Simulation summary

HSE06 predicts that MoNiAl (P-6m2) (remark: doubtful; without LO-TO splitting) has a maximum zone-center phonon frequency (no LO-TO splitting) of 371 cm^-1. HSE06 gives Au1 Cl3 Li4 (Pm-3m, No. 221) a calculated minimum direct band gap of 4.251 eV. PBEsol predicts that C1 Hf1 O1 Zr1 (R3m, No. 160) (remark: doubtful) has an intrinsic resistivity at 300 K of 35 uOhm cm. GFN1-xTB (tight binding) predicts that B2NP (I-42d) has a directionally averaged hole effective mass (harmonic mean) of 1.414 m₀, a Voigt–Reuss–Hill shear modulus of 205.2 GPa, an aggregate Young's modulus Y (VRH) of 480.4 GPa, an elastic constant C11 of 462.4 GPa and an elastic constant C12 of 133.1 GPa. HSE06 predicts that Mg2 N2 Zn1 (I4/mmm, No. 139) (-2.4% biaxial strain in the (100) plane) has a calculated band gap of 1.0 eV. r²SCAN+SOC predicts that Ag1 Hf1 Zn2 (Fm-3m, No. 225) has a calculated band gap of 0.0 eV. r²SCAN+SOC predicts that B2 Cu1 Ti2 (Cmmm, No. 65) has a formation energy per atom of -0.7 eV per atom. LDA predicts that ordered PbS0.4Te0.6 (C2/m, No. 12) has a formation energy per atom of -0.4 eV per atom. HSE06 predicts that B1 Y5 (R-3m, No. 166) has a V/N of 29 Å³ per atom. mTASK gives Ba1 O6 Sr2 W1 (C2/m, No. 12) (remark: doubtful) an electron effective mass m* of 1.24 m₀. As measured, O2 V1 (low-temperature phase, P21/c) has a highest zone-centre phonon of 710 cm⁻¹ (infrared-active, E perpendicular to a_m, infrared spectroscopy). r²SCAN+D3(BJ) predicts that O2 V1 (P6_3/mmc, No. 194) (remark: without LO-TO splitting) has a maximum zone-center phonon frequency (no LO-TO splitting) of 757 cm^-1. revTPSS predicts that Ag1 O4 Se1 (P-1, No. 2) (remark: doubtful: it includes the strain energy of another functional's geometry) has a formation energy per atom of -0.3 eV per atom. r2SCAN gives As1 Ga3 P1 Sb1 (P3m1, No. 156) a N(E) within ~0.2 eV of E_F of 0.016 states/eV per atom. PET-OMAD-S (machine-learned potential) predicts that Rb4Pt2S2TeSe (Cm) has a Voigt–Reuss–Hill shear modulus of 13.95 GPa, an aggregate Young's modulus Y (VRH) of 36.19 GPa, a Poisson's ratio (Hill) of 0.297, an aggregate compressional wave velocity V_P of 2.882 km s⁻¹, an isotropic aggregate V_S of 1.548 km s⁻¹ and a θ_D from elastic constants of 168.3 K. r²SCAN+D3(BJ) predicts that Se4 Sn1 Ti1 (C2/m, No. 12) (-1.2% biaxial strain in the (100) plane) has a V/N of 24 Å³ per atom. PET-MAD-S 1.6 (machine-learned potential) predicts that MgZn3Se3Te (R3m) has a formation energy per atom of -0.9 eV per atom. PBEsol gives Ag1 Rh1 W2 (Pmm2, No. 25) (on the lattice of W2IrRh) an intrinsic resistivity at 300 K of 22 uOhm cm. PET-OMAD-S (machine-learned potential) predicts that ordered Ga0.5Al0.5Sb (Pmm2, No. 25) has a formation energy per atom of -0.1 eV per atom. HISS predicts that Ba1 Cu1 Ga1 Si2 (I-4m2, No. 119) has a calculated band gap of 0.0 eV. PBEsol predicts that In1 Li1 O2 (R3m, No. 160) (remark: doubtful) has a directionally averaged hole effective mass (harmonic mean) of 1.096 m₀. r2SCAN predicts that BaAlIn3 (I4mm) has a V/N of 28 Å³ per atom. Stillinger-Weber (force field) predicts that Hg4 S1 Se2 Te1 (Pmm2, No. 25) has a softest optical mode frequency at q = 0 (negative if unstable) of 40.37 cm^-1. PET-MAD-S 1.6 (machine-learned potential) gives RbNaCdSnCl6 (R3) a formation energy per atom of -1.6 eV per atom. When unstrained Ag1 Ga1 O2 (β, Pna21) is measured, the band gap is 2.1 eV. v2-sregTM predicts that Ag1 Ga1 O2 (I-42d, No. 122) (+2.4% uniaxial strain along [110], other dimensions held) has a calculated minimum direct band gap of 0.335 eV.